Computed values

According to B2GP-PLYP-D3(BJ)//ωB97X-D3(BJ), the gas-phase dissociative ionization e⁻ + SnCl2(PMe3) → SnCl2 + PMe3⁺ + 2 e⁻ (remark: not checked against measurements) has a thermochemical threshold energy at 0 K of 8.88 eV. According to r2SCAN-D4//ωB97X-D3(BJ), gas-phase ligand exchange between In(CH3)3 and Al(C2H5)3 to form In(C2H5)(CH3)2 and Al(C2H5)2(CH3) (remark: not checked against measurements) has a reaction enthalpy at 298 K of -3.1 kJ/mol. At the RPBE//rev-vdW-DF2 level, the reaction cyclo[CH2CH2CH2CH2CH]* → cyclo[CH2CH2CH2CHCH]* + H* on Co(0001) shows an activation barrier from the adsorbed reactant of 0.22 eV. At the transition-state theory on r2SCAN on r2SCAN+rVV10 geometries level, one H2O molecule in organosilica glass (SiCOH) with Si:CH3 = 3:2 (model composition Si27C18O45H54) (remark: not checked against measurements; the glass is a bond-switching model; may hold only below about 10^5 Pa; uncertain by an order of magnitude or more; a real film may be far more permeable; in some cells a lower path may be missing, or the top is approximate, as no saddle converged) shows a log10 of the permeability in mol/(m s Pa) (dilute gas, 25 °C, median over 5 cells) of -15.7. According to scalar-relativistic r2SCAN, an isolated pair of neutral Zr and Ru atoms (lowest electronic state found) has a highest occupied orbital energy (0.3 Å apart) of -3.15 eV, a highest occupied orbital energy (0.35 Å apart) of -2.98 eV, a highest occupied orbital energy (0.4 Å apart) of -2.04 eV, a highest occupied orbital energy (0.45 Å apart) of -3.24 eV, a highest occupied orbital energy (0.5 Å apart) of -3.07 eV and a highest occupied orbital energy (0.6 Å apart) of -2.72 eV. At the r2SCAN-D4//ωB97X-D3(BJ) level, the gas-phase dissociative ionization e⁻ + Mg(OH)(OEt) → Mg(OH)⁺ + OEt + 2 e⁻ (remark: not checked against measurements; a structure keeps a stray imaginary mode) shows a thermochemical threshold energy at 0 K of 11.22 eV. According to rev-vdW-DF2, cyclo[CCCCHCHCH]* → CCHCHCHCC* on Ir(111) (remark: this method missed its lab check) has an activation barrier from the adsorbed reactant of 0.97 eV. According to r2SCAN on HSE06 geometries, N at the O position in monoclinic gallium oxide (charge +2, spin 1/2, on the O site with 3 Ga at a mean 1.91 Å, about C1 symmetry, nucleus: Ga with 5 O at 1.90 to 2.00 Å, 2.98 Å from the atom with the most spin) (remark: the isotropic part lacks core polarization; in a test radical the isotropic part was over 25% off the all-electron value) has an isotropic ⁶⁹Ga hyperfine coupling a of -10.8 MHz and an axial ⁶⁹Ga hyperfine coupling b (A∥ = a + 2b) of 1.44 MHz. According to CCSD(T)//PBE0-D3(BJ), the gas-phase reaction IrH(CO)4 → IrH(CO)3 + CO (remark: not checked against measurements) has a reaction enthalpy at 298 K of 92.7 kJ/mol. At the ωB97M-V/SMD//B3LYP-D4 with 12 explicit outer waters plus a DLPNO-CCSD(T) correction found without them level, the aqueous equilibrium [ZrCl4(H2O)2] + Cl⁻ ⇌ [ZrCl5(H2O)]⁻ + H2O (remark: the same calculation in ωB97M-V/SMD missed its lab check; the method's mean absolute error on like measurements is 2.3 log units) shows a log10 of the binding constant at 25 °C of 0.5. At the HSE06 level, wurtzite GaN with Y on 8.33% of the cation sites (stress-free, one quasi-random Ga44Y4N48 cell) (remark: not checked against measurements) shows a static permittivity perpendicular to c (at fixed strain) of 9.79 and a static permittivity along c (at fixed strain) of 11.28. At the LC-ωPBE level, a near-interface dangling-bond defect on a Si atom bonded to three O atoms, in SiO2 on (001) silicon (model 4) (3.3 Å into the amorphous SiO2 from interface 1, total charge 0, reaction: Si• + H2 → Si-H + H) (remark: one path at one site in one model; the same calculation in HSE06 missed its lab check) shows an energy of the initial state relative to the neutral dangling bond alone and H2 in the gas of 0.14 eV, an energy of the transition state relative to the neutral dangling bond alone and H2 in the gas of 0.70 eV and a reaction energy from separated reactants to separated products of 0.26 eV. According to r2SCAN+rVV10, a 6-atom Ag cluster on TiN(111), with a full layer of F in the places of the next N (lowest form found, unreacted with the surface) (remark: this method missed its lab check; a larger cell may hold a lower, longer shape; an idealized termination) has a binding energy per atom against isolated adatoms (positive if bound) of 1.53 eV, an energy to detach one atom as an isolated adatom of 2.42 eV, an energy per atom relative to the bulk metal of 1.43 eV, a binding energy per atom against free atoms (positive if bound) of 1.74 eV, an energy to split into adsorbed clusters of 4 and 2 atoms of 2.55 eV and an energy to split into adsorbed clusters of 3 and 3 atoms of 3.02 eV. According to r2SCAN ΔSCF on r2SCAN+rVV10 geometries, an O atom (in Cl2MoO; bonded to Mo, and to Al of the surface) of the adsorbed product of the step MoO2Cl2 → MoOCl2* + O* on pristine aluminum (111) substrate (adsorption density 0.91 nm⁻²) (remark: not checked against measurements; the product may have lower forms) has a core-level O 1s binding-energy shift (relative to O bonded to Mo in gaseous MoO2Cl2, after adding the adsorbate-free surface's work function) of -4.09 eV, an initial-state part of the O 1s shift (relative to O bonded to Mo in gaseous MoO2Cl2, after adding the adsorbate-free surface's work function) of -1.34 eV and a final-state (screening) part of the O 1s shift (relative to O bonded to Mo in gaseous MoO2Cl2, after adding the adsorbate-free surface's work function) of -2.75 eV. At the HSE06 ΔSCF on r2SCAN geometries level, an In atom (neighbours O at 2.06, 2.11, 2.27, 2.30 and 2.54 Å; H at 2.04 Å; nearest metal Ga at 3.21 Å; 1.82 Å from the defect) at an O vacancy holding one H (charge +1; as H on metal; the missing O was bonded to 2 In, 1 Ga and 1 Zn; nearest metals In at 1.8 Å, Zn at 2.2 Å, Ga at 2.2 Å, In at 2.5 Å and Zn at 3.4 Å) in In-Ga-Zn oxide (amorphous, 1:3:6 metal atomic ratio) (remark: not checked against measurements; a learned potential made the glass; includes a lasting rearrangement of the glass; without the cell's charged background, about 0.2 eV higher per unit of positive charge) shows a core-level In 3d binding-energy shift (relative to its element's mean in the defect-free film) of 0.37 eV. At the r2SCAN+rVV10//rev-vdW-DF2 level, the surface reaction CH3CH2OH_ads → CH3CH2O_ads + H_ads on Mo(110) with 10.7 × 10¹⁴ cm⁻² of preadsorbed F (simulation cell of 1.12 nm² in the surface plane) (remark: the same calculation in rev-vdW-DF2 missed its lab check on clean surfaces' barriers; the layer has a lower arrangement that the search missed; the barrier may be too high, as the path starts above the reactants' lowest state) shows an activation barrier from the adsorbed reactant of 0.76 eV, a reverse activation barrier from the separately adsorbed products of 2.00 eV and an energy of the transition state less that on the clean surface, both relative to the gas of 0.27 eV.